Computed values

Crystal	Theory	B$_{0}$ [GPa]	measured
rocksalt KBr	DFT-PBE	13	bulk modulus = 15.2 GPa (NaCl type, mean cation polyhedral modulus, equals crystal's by symmetry)